a collision-limit estimate on ωB97M-V//PBE0-D3(BJ) with Lindemann falloff run on gas-phase reaction MoO3 → MoO2 + O (remark: not checked against measurements) finished: log10 of an upper bound on the rate constant in s⁻¹ (300 °C, in 100 Pa of N2) = -36.9
a collision-limit estimate on r2SCAN-D4//PBE0-D3(BJ) with Lindemann falloff run on gas-phase reaction Mo(C6H6)2 → Mo(C6H6) + C6H6 (remark: not checked against measurements) finished: log10 of an upper bound on the rate constant in s⁻¹ (300 °C, in 100 Pa of N2) = -12.4
a collision-limit estimate on r2SCAN-D4//PBE0-D3(BJ) with Lindemann falloff run on gas-phase reaction BHBr2 → BHBr + Br (remark: not checked against measurements) finished: log10 of an upper bound on the rate constant in s⁻¹ (300 °C, in 100 Pa of N2) = -25.5
a collision-limit estimate on CCSD(T)//PBE0-D3(BJ) with Lindemann falloff run on the gas-phase reaction Al(Me-amd)Cl2 → AlCl2 + Me-amd, Me-amd: N,N'-dimethylacetamidinate (remark: not checked against measurements; the program warned about an electronic state) finished: log10 of an upper bound on the rate constant in s⁻¹ (300 °C, in 100 Pa of N2) = -29.1
a collision-limit estimate on ωB97M-V//PBE0-D3(BJ) with Lindemann falloff run on gas-phase reaction cyclo[C(CH3)CH2CH2CH2CH2CH] → cyclo[C(CH3)CH2CH2CH2CHCH] + H (remark: not checked against measurements) finished: log10 of an upper bound on the rate constant in s⁻¹ (300 °C, in 100 Pa of N2) = -14.6
a collision-limit estimate on ωB97M(2)//PBE0-D3(BJ) with Lindemann falloff run on gas-phase reaction Ir(EtCp)(cod) → Ir(cyclo[C(CH2)CHCHCHCH])(cod) + CH3, cod: 1,5-cyclooctadiene (remark: not checked against measurements) finished: log10 of an upper bound on the rate constant in s⁻¹ (300 °C, in 100 Pa of N2) = -12.2
a collision-limit estimate on r2SCAN-D4//PBE0-D3(BJ) with Lindemann falloff run on gas-phase reaction CH3CH(CH3)CHC(CH3)CH3 → CH3C(CH3)CHC(CH3)CH3 + H (remark: not checked against measurements) finished: log10 of an upper bound on the rate constant in s⁻¹ (300 °C, in 100 Pa of N2) = -12.3
a collision-limit estimate on ωB97M(2)//PBE0-D3(BJ) with Lindemann falloff run on the gas-phase reaction Ta(CH3O)5 → TaO(CH3O)4 + CH3 (remark: not checked against measurements) finished: log10 of an upper bound on the rate constant in s⁻¹ (300 °C, in 100 Pa of N2) = -15.2